Si: silicon with 1 C, 2 N and 1 H added, and 1 Si removed, in charge state +1, structure 55acca / r2SCAN / energy change from the start -0.69 eV
HfO2: polar orthorhombic HfO2 with 2 La and 2 H added, and 2 Hf and 1 O removed, in charge state −2, structure dbb3ac / r2SCAN / energy change from the start -5.62 eV